Computed values

Crystal, Symmetry, Functional, Remark, ΔH_mix relative to MgO (Fm-3m) and ZnO (Fm-3m) [meV per atom]
tetragonal ZnMgO2, "P4/mmm, #123", LDA (VWN), doubtful: it includes the strain energy of another functional's geometry, -8.660